First-principles data

DFT (LDA) run on Cu2ZnSnSSe3 (P1), point defect Pb(Sn), 1 in every 4 substituted (remark: doubtful: it includes the strain energy of another functional's geometry) finished: substitution energy = 0.53 eV
r2SCAN+rVV10 run on NiRh2S4 (I41/amd), point defect P(S), 1 in every 16 substituted (remark: doubtful: it includes the strain energy of another functional's geometry) finished: substitution energy = 0.48 eV
hybrid DFT (HSE06) run on TaNbC2 (P-6m2), B substituting for C (next to 3 Nb and 2 Ta), 1 in 16 (remark: doubtful: it includes the strain energy of another functional's geometry) finished: substitution energy = 0.47 eV
DFT (r2SCAN) run on Zn5SSe3Te (R3m), Cl substituting for S, 1 in 4 (remark: doubtful) finished: substitution energy = 1.51 eV
DFT (PBEsol) run on kyanite (Al2SiO5) (P-1), Ir substituting for Al (site 1 of 4), 1 in 8 finished: substitution energy = 7.46 eV
hybrid DFT (HSE06) run on Ti2NbTa2C5 (R-3m), point defect Mg(Ti), 1 in every 8 substituted (remark: doubtful: it includes the strain energy of another functional's geometry) finished: substitution energy = 3.67 eV
r2SCAN+rVV10 run on LiCd2GaSe4 (I-4), point defect Pb(Li), 1 in every 4 substituted (remark: doubtful: it includes the strain energy of another functional's geometry) finished: substitution energy = 3.53 eV
PET-OMAD-S (machine-learned potential) run on hexagonal WC (P-6m2), Cd substituting for W, 1 in 18 finished: substitution energy = 5.31 eV
r2SCAN+rVV10 run on ordered Cs0.4Li0.6At (C2/m), point defect Pb(Li) (6-fold site), 1 in every 9 substituted (remark: doubtful: it includes the strain energy of another functional's geometry) finished: substitution energy = 2.52 eV
hybrid DFT (HSE06) run on Ba2Sc2O5 (Pbam), point defect Pb(Ba), 1 in every 8 substituted (remark: doubtful: it includes the strain energy of another functional's geometry) finished: substitution energy = 4.01 eV
optB86b-vdW run on Nb14VSn (P4/mmm), point defect Ta(Nb) (site 3 of 5), 1 in every 28 substituted (remark: doubtful: it includes the strain energy of another functional's geometry) finished: substitution energy = 0.04 eV
hybrid DFT (HSE06) run on CuAu-ordered CuInS2 (P-4m2), point defect Bi(Cu), 1 in every 8 substituted (remark: doubtful: it includes the strain energy of another functional's geometry) finished: substitution energy = 2.78 eV
DFT (r2SCAN) run on wurtzite MgSe, point defect Ga(Mg), 1 in every 24 substituted finished: substitution energy = 2.82 eV
DFT (r2SCAN) run on A15 Cr3Si, point defect Mn(Cr), 1 in every 24 substituted finished: substitution energy = 0.21 eV
DFT (PBEsol) run on La2Cu2O5 (Pbam), point defect Nb(La), 1 in every 8 substituted finished: substitution energy = 2.27 eV
r2SCAN+rVV10 run on ordered CdS0.6Se0.4 (Cm), point defect As(S) (site 1 of 2), 1 in every 9 substituted finished: substitution energy = 2.58 eV
WC run on ordered Ba2.5Sr2.5Mg (C2/m), point defect Na(Sr) (13-fold site), 1 in every 15 substituted (remark: doubtful: it includes the strain energy of another functional's geometry) finished: substitution energy = 0.09 eV
hybrid DFT (HSE06) run on ordered Mg0.5Zn1.5LaAl2 (C222), point defect Hg(Al) (site 1 of 3), 1 in every 12 substituted finished: substitution energy = 0.21 eV
DFT (PBEsol) run on Ti2PtNiGe2 (P-4m2), As substituting for Ge, 1 in 8 finished: substitution energy = 0.25 eV
optB88-vdW run on Sr2ZnGa3Al4 (P-4m2), point defect Hg(Ga) (4-fold site), 1 in every 12 substituted (remark: doubtful: it includes the strain energy of another functional's geometry) finished: substitution energy = 0.35 eV
DFT (PBEsol) run on Fe6GaSi (P4/mmm), Li substituting for Ga, 1 in 4 finished: substitution energy = 1.72 eV
DFT (r2SCAN) run on MgInGaO4 (Imma), point defect Zn(In), 1 in every 4 substituted finished: substitution energy = 2.10 eV
rVV10 run on AgCd2AlTe4 (I-42m), point defect Bi(Te), 1 in every 16 substituted (remark: doubtful: it includes the strain energy of another functional's geometry) finished: substitution energy = 1.65 eV
DFT (r2SCAN) run on In2AsSb (P4/nmm), N substituting for As, 1 in 8 finished: substitution energy = 1.99 eV
DFT (PBEsol) run on MnPd14Cu (P4/mmm), Zn substituting for Pd (site 4 of 5), 1 in 28 finished: substitution energy = -1.15 eV
PET-OMat-S (machine-learned potential) run on In4Ga4P7As (Cm), Pb substituting for In (site 1 of 4), 1 in 12 finished: substitution energy = 1.28 eV
DFT (r2SCAN) run on MnGaGe (P4/nmm), point defect Hg(Ga), 1 in every 8 substituted finished: substitution energy = 0.74 eV
rev-vdW-DF2 run on Sn2Ge2SeTe3 (R3m), Li substituting for Ge (next to 3 Se and 3 Te), 1 in 8 finished: substitution energy = -1.18 eV
DFT (r2SCAN) run on Ca2CdAsSb (Cmc21), point defect Bi(Cd), 1 in every 6 substituted finished: substitution energy = 2.12 eV
DFT (r2SCAN) run on MoCu3Te4 (P-43m), point defect Se(Te), 1 in every 16 substituted finished: substitution energy = -0.41 eV
DFT (r2SCAN) run on La8PtAs3Te4 (R-3m), point defect Se(Te) (site 1 of 2), 1 in every 8 substituted finished: substitution energy = -0.53 eV
hybrid DFT (HSE06) run on Mg2Cd4SeTe5 (Pmm2), point defect Au(Mg) (site 2 of 2), 1 in every 4 substituted (remark: doubtful: it includes the strain energy of another functional's geometry) finished: substitution energy = 2.87 eV